Calculated properties

Q: What does HSE06 give for the (010) face of CsRbIn2O2 in Cm (5.3 Å thick) (remark: doubtful: the cell's symmetry or starting geometry may have kept it from a lower structure)?
A: The distance between the film's outermost nuclei is 4.394 Å.

Task: estimate the PBEsol result for the (11-20) face of PrAlH6 in R-3m (15.7 Å thick).
Answer: distance between the film's outermost nuclei 14.91 Å and shortest distance between two atoms 1.706 Å

Task: estimate the PBEsol result for the (10-10) face of Fe2Rh3Cu in P-3m1 (3.6 Å thick) (remark: doubtful: the cell's symmetry or starting geometry may have kept it from a lower structure).
Answer: distance between the film's outermost nuclei 2.565 Å

Task: estimate the HSE06 result for the (11-20) face of LuTeH in P-6m2 (5.8 Å thick).
Answer: distance between the film's outermost nuclei 4.541 Å and shortest distance between two atoms 2.052 Å

Task: estimate the r2SCAN result for the (100) face of Tl2HSBr in P21/m (12.0 Å thick).
Answer: distance between the film's outermost nuclei 10.96 Å and shortest distance between two atoms 1.347 Å

Q: What does HSE06 give for the (001) face of Fr5HF4 in I4/m (9.2 Å thick)?
A: The distance between the film's outermost nuclei is 6.357 Å and the shortest distance between two atoms is 3.008 Å.

Task: estimate the PBEsol result for the (110) face of BaAgAlH6 in F-43m (5.4 Å thick).
Answer: distance between the film's outermost nuclei 5.064 Å and shortest distance between two atoms 1.657 Å

Task: estimate the r2SCAN result for the (010) face of FrHPo in Amm2 (6.2 Å thick).
Answer: distance between the film's outermost nuclei 6.497 Å and shortest distance between two atoms 0.750 Å